CdI2-type PdTe2 by vdW-DF-cx -> theoretical band-gap energy 0.00 eV [lab value: band gap 0 eV (C6, a metal, no gap)]
Li3NpO5 (C2/m) by HSE06 -> theoretical band-gap energy 2.84 eV
Ba3In2O5Cl2 (I4/mmm) by HSE06 -> theoretical band-gap energy 2.93 eV
Ca2AlTaO6 (R-3) by HSE06 -> theoretical band-gap energy 5.78 eV
BaNH (Pnma) by HSE06 -> theoretical band-gap energy 2.48 eV
C14 ScOs2 by r2SCAN -> theoretical band-gap energy 0.00 eV [lab value: band gap 0 eV (C14, a metal, no gap)]
Hg(BF4)F (C2/c) by DD-r2SCANH with spin-orbit coupling -> theoretical band-gap energy 7.76 eV
K2TaSbO6 (Fm-3m) by HSE06 -> theoretical band-gap energy 4.41 eV
Tl2PdSe2 (Pbam) by HSE06+D3 -> theoretical band-gap energy 0.00 eV
Hf3GeO8 (I-42m) by HSE06 -> theoretical band-gap energy 6.38 eV
Na4BaO3 (P-6m2) by PBEsol -> theoretical band-gap energy 1.42 eV
KNaMoO4 (Pnma) by G0W0 with spin-orbit coupling -> theoretical band-gap energy 7.69 eV